Computed values

inward diffusion of S at the Si-terminated PtSi(011) surface, axes b < a < c, 1.3 S atoms/nm², from its most stable site up to 2.37 Å deep to that 2.37 to 4.73 Å deep
functional: r2SCAN+rVV10 on rescaled rev-vdW-DF2 geometries
remark: not checked against measurements; a host atom moved far off its site; metastable, as a structure with a displaced host atom lies lower; the saddle leads to a state with a displaced host atom; not the effective barrier, as the route passes a lower minimum that would trap the atom
saddle-point energy relative to the initial site, ZPE not included: 0.92 eV

outward O diffusion at the Si-terminated (112) surface of tetragonal WSi2, 1.2 O nm⁻², initial state: lowest-energy site 2.15–4.3 Å deep, final state: lowest-energy site ≤ 2.15 Å deep
functional: RPBE on rescaled rev-vdW-DF2 geometries
remark: not checked against measurements; not the effective barrier, as the route passes a lower minimum that would trap the atom
saddle-point energy relative to the initial site, ZPE not included: 0.28 eV

outward diffusion of O at the N-terminated ε-TaN(10-11) surface, the most weakly bound atom of an adsorbed layer of 4.8 O atoms/nm² (4 per cell), with the others left on the surface, from its most stable site up to 2.15 Å deep to that on the surface
functional: r2SCAN+rVV10 on rescaled rev-vdW-DF2 geometries
remark: not checked against measurements; metastable, as a structure with another adatom moved lies lower; the saddle leads to a state with a displaced host atom; the saddle leads to a state with another adatom moved; not the effective barrier, as the route passes a lower minimum that would trap the atom
saddle-point energy relative to the initial site, ZPE not included: 1.72 eV

outward diffusive transport of H at the mixed Al–Rh termination of RhAl(110), weakest-bound H_ads of 8 per cell (10.6 atoms nm⁻²), starting 2.15–4.3 Å below the surface and ending in the first 2.15 Å below it, both at minimum-energy sites, coadsorbates staying on the surface
functional: rev-vdW-DF2
remark: not checked against measurements; not the effective barrier, as the route passes a lower minimum that would trap the atom
saddle-point energy relative to the initial site, ZPE not included: 0.20 eV

outward diffusion of P at the Si/Ti-terminated TiSi(210) surface, axes b < c < a, 1.0 P atoms/nm², from its most stable site 2.15 to 4.3 Å deep to that up to 2.15 Å deep
functional: r2SCAN+rVV10 on rescaled rev-vdW-DF2 geometries
remark: not checked against measurements; metastable, as a structure with a displaced host atom lies over 1 eV lower; the saddle leads to a state with a displaced host atom; not the effective barrier, as the route passes a lower minimum that would trap the atom
saddle-point energy relative to the initial site, ZPE not included: 0.90 eV

F diffusion into the Si-terminated (112) surface of tetragonal MoSi2, weakest-bound of 4 F adatoms per supercell (4.8 atoms/nm²), from its preferred subsurface site in the top 2.15 Å to its preferred site 2.15 to 4.3 Å below the surface, others still adsorbed
functional: RPBE on rescaled rev-vdW-DF2 geometries
remark: not checked against measurements; a host atom moved far off its site; not the effective barrier, as the route passes a lower minimum that would trap the atom
saddle-point energy relative to the initial site, ZPE not included: 3.03 eV